Calculated properties

Na₂O₆TeTi in Fm-3m / mBEEF / CBM effective mass 0.43 m0
K2MoOBr5 in I4mm / DFT (LDA) (remark: doubtful: the gap is so narrow that the bands may be inverted) / CBM effective mass 1.29 m0
Cd₂MgSe₅Zn₂ in I-4m2 / DFT-PBEsol / CBM effective mass 0.09 m0
O₈Pb₆Si in F-43m / DFT-r2SCAN / CBM effective mass 0.46 m0